Computed values

- bare ruthenium(0001), reaction HfI4 → HfI3* + I* at a full inhibitor layer of 3-hexyne (bound by hexyne → C6H9* + ½ H2; 3.2 per nm²), less one molecule per cell,, 1.57 nm² cell, gas at 10 Pa: transition-state theory on rev-vdW-DF2//r2SCAN+rVV10 (remark: not checked against measurements; from a constrained structure, not a true saddle; other bonds change too; the inhibitors move aside, over an unknown barrier; the rate leaves out the wait in a deeper state, so may be far too fast; the top may be a constrained point on the way into the layer; with estimated vibrations) log10(r_net / s⁻¹) per site at 150 °C, competing reactions neglected -2.2, log10(r_net / s⁻¹) per site at 250 °C, competing reactions neglected -1.9, log10(r_net / s⁻¹) per site at 350 °C, competing reactions neglected -2.8
- a-SiO2 (4.1 OH/nm²), reaction O-[C4H12NSi]* + HfCp(NMe2)3 → O-Hf(C5H5)(NMe2)2* + [C4H12NSi]NMe2 (HfCp(NMe2)3 = (cyclopentadienyl)tris(dimethylamido)hafnium) at a full inhibitor layer of bis(dimethylamino)dimethylsilane (bound by SiMe2(NMe2)2 + H* → SiC4H12N* + C2H7N; 2.1 per nm²), less one molecule per cell,, 1.45 nm² cell, gas at 10 Pa: transition-state theory on HSE06-D3(BJ)//r2SCAN+rVV10 (remark: not checked against measurements; one patch of a glass that a learned potential made; the reference layer relaxed to a lower form; the slab has a lower form; with estimated vibrations) log10(r_net / s⁻¹) per site at 150 °C, competing reactions neglected -19.8, log10(r_net / s⁻¹) per site at 250 °C, competing reactions neglected -16.6, log10(r_net / s⁻¹) per site at 350 °C, competing reactions neglected -14.4
- a-Si3N4 slab terminated by NH2 (4.3 nm⁻²) and NH (4.3 nm⁻²), reaction N-H* + Hf(NEtMe)4 → N-Hf(NEtMe)3* + HNEtMe (Hf(NEtMe)4 = tetrakis(ethylmethylamido)hafnium) at a full inhibitor layer of acetic acid (bound by AcOH + NH2* → C2H3O2* + NH3; 4.3 per nm²), 1.16 nm² cell, gas at 10 Pa: transition-state theory on ωB97M-V//r2SCAN+rVV10 (remark: not checked against measurements; crowded by its periodic images; its edge-sharing tetrahedra may be unusually reactive; one patch of a glass that a learned potential made; the slab has a lower form; with estimated vibrations) log10(r_net / s⁻¹) per site at 150 °C, competing reactions neglected -16.9, log10(r_net / s⁻¹) per site at 250 °C, competing reactions neglected -15.0, log10(r_net / s⁻¹) per site at 350 °C, competing reactions neglected -13.7
- a-HfO2 (6.7 OH/nm²), reaction O-H* + HfCl4 → O-HfCl3* + HCl at a full inhibitor layer of trimethoxy(phenyl)silane (bound by SiPh(OMe)3 + H* → SiC8H11O2* + CH4O; 2.5 per nm²), 1.19 nm² cell, gas at 10 Pa: transition-state theory on r2SCAN+rVV10 (remark: not checked against measurements; an unconfirmed saddle; one patch of a glass that a learned potential made; other bonds change too; with estimated vibrations) log10(r_net / s⁻¹) per site at 150 °C, competing reactions neglected -6.4, log10(r_net / s⁻¹) per site at 250 °C, competing reactions neglected -5.5, log10(r_net / s⁻¹) per site at 350 °C, competing reactions neglected -4.9
- a-Al2O3 (7.2 OH/nm²), reaction O-H* + MoCl5 → O-MoCl4* + HCl at a full inhibitor layer of butyl(dimethylamino)dimethylsilane (bound by SiMe2(nBu)(NMe2) + H* → SiC6H15* + C2H7N; 2.7 per nm²), less one molecule per cell,, 1.11 nm² cell, gas at 10 Pa: transition-state theory on optB88-vdW//r2SCAN+rVV10 (remark: not checked against measurements; an unconfirmed saddle; one patch of a glass that a learned potential made; the reference layer relaxed to a lower form; the separated products may be too high; the slab has a lower form; with estimated vibrations) log10(r_net / s⁻¹) per site at 250 °C, competing reactions neglected 0.2, log10(r_net / s⁻¹) per site at 400 °C, competing reactions neglected -0.2, log10(r_net / s⁻¹) per site at 550 °C, competing reactions neglected -0.4
- bare W(110), reaction AlEt3 → AlEt2* + Et* (AlEt3 = triethylaluminium) at a full inhibitor layer of aniline (bound by aniline → C6H6N* + ½ H2; 2.0 per nm²), 1.48 nm² cell, gas at 10 Pa: transition-state theory on r2SCAN+rVV10 (remark: not checked against measurements; with estimated vibrations) log10(r_net / s⁻¹) per site at 150 °C, competing reactions neglected 4.4, log10(r_net / s⁻¹) per site at 250 °C, competing reactions neglected 4.3, log10(r_net / s⁻¹) per site at 350 °C, competing reactions neglected 4.3
- clean TiN(100), reaction [C2H3O2]* + MoCp2H2 → H* + [C2H3O2]MoH(C5H5)2* (MoCp2H2 = bis(cyclopentadienyl)dihydridomolybdenum) at a full inhibitor layer of acetic acid (bound by AcOH → C2H3O2* + ½ H2; 5.6 per nm²), 1.78 nm² cell, gas at 10 Pa: transition-state theory on optB88-vdW//r2SCAN+rVV10 (remark: not checked against measurements; a higher saddle may lie on the way; an unconfirmed saddle; the product can fall back, so it assumes a further step that takes 1 s; with estimated vibrations) log10(r_net / s⁻¹) per site at 150 °C, competing reactions neglected -31.6, log10(r_net / s⁻¹) per site at 250 °C, competing reactions neglected -27.8, log10(r_net / s⁻¹) per site at 350 °C, competing reactions neglected -25.6
- bare copper(111), reaction HfCp(NMe2)3 → Hf(C5H5)(NMe2)2* + NMe2* (HfCp(NMe2)3 = (cyclopentadienyl)tris(dimethylamido)hafnium) at a full inhibitor layer of hexanethiol (bound by HexSH → C6H13S* + ½ H2; 6.1 per nm²), 1.48 nm² cell, gas at 10 Pa: transition-state theory on r2SCAN+rVV10 (remark: not checked against measurements; a surface atom is drawn up, over an unknown barrier; from a constrained structure, not a true saddle; its electronic state is in doubt; the final products' energy is unknown; with estimated vibrations) log10(r_net / s⁻¹) per site at 150 °C, competing reactions neglected -51.4, log10(r_net / s⁻¹) per site at 250 °C, competing reactions neglected -42.6, log10(r_net / s⁻¹) per site at 350 °C, competing reactions neglected -36.6